formula & space group & case & method & remark & result \\
\hline
ordered In$_{0.25}$Ga$_{0.5}$Al$_{0.25}$As & Cm, monoclinic & - & DFT (PBE) & doubtful: the gap is so narrow that the bands may be inverted & directional harmonic mean hole mass ⟨1/m$_{h}$*⟩⁻¹ 0.048 m₀ \\
ordered Cs$_{0.5}$Rb$_{0.5}$ScSe$_{2}$ & C2/m, monoclinic & - & DFT (LDA) & - & directional harmonic mean hole mass ⟨1/m$_{h}$*⟩⁻¹ 0.377 m₀ \\
LiAgF$_{2}$ & Cm, monoclinic & uniaxial strain ε = -2.4% along [100] & AM05 & doubtful & directional harmonic mean hole mass ⟨1/m$_{h}$*⟩⁻¹ 4.103 m₀ \\
K2TaNbO6 & Fm-3m & - & DFT (r2SCAN) & doubtful & directional harmonic mean hole mass ⟨1/m$_{h}$*⟩⁻¹ 1.468 m₀ \\
ScIn$_{2}$GaO$_{6}$ & R3, rhombohedral & +2% (0001) biaxial strain, out-of-plane dimension fixed & DFT (PBE) & - & directional harmonic mean hole mass ⟨1/m$_{h}$*⟩⁻¹ 1.875 m₀; average of the two in-plane principal stresses (tension taken as positive) 7.737 GPa \\
H$_{2}$Sb$_{2}$HfO$_{6}$ & P$\bar{3}$m1, trigonal & - & PBE+D3(BJ) & - & directional harmonic mean hole mass ⟨1/m$_{h}$*⟩⁻¹ 2.474 m₀ \\
ordered MoS$_{1.5}$Se$_{0.5}$ & P$\bar{3}$m1, trigonal & (0001) biaxial strain, ε = +3% & DFT (LDA) & doubtful: the gap is so narrow that the bands may be inverted & directional harmonic mean hole mass ⟨1/m$_{h}$*⟩⁻¹ 0.627 m₀ \\
La$_{2}$GeBr$_{2}$ & R$\bar{3}$m, rhombohedral & - & LDA (VWN) & doubtful & directional harmonic mean hole mass ⟨1/m$_{h}$*⟩⁻¹ 0.821 m₀ \\
SnGeSi2O8 & Imm2 & - & AM05 & - & directional harmonic mean hole mass ⟨1/m$_{h}$*⟩⁻¹ 1.339 m₀ \\
ordered PbZr$_{0.5}$Ti$_{0.5}$O$_{3}$ & Fm$\bar{3}$m, cubic & - & mBJ & - & directional harmonic mean hole mass ⟨1/m$_{h}$*⟩⁻¹ 0.565 m₀ \\
ordered GaSe$_{0.75}$S$_{0.25}$ & P3m1, trigonal & - & PBEsol+D3(BJ) & - & directional harmonic mean hole mass ⟨1/m$_{h}$*⟩⁻¹ 0.291 m₀ \\
Pb4SnS3Se2 & I4mm & - & DFT (r2SCAN) & doubtful: the gap is so narrow that the bands may be inverted & directional harmonic mean hole mass ⟨1/m$_{h}$*⟩⁻¹ 0.189 m₀ \\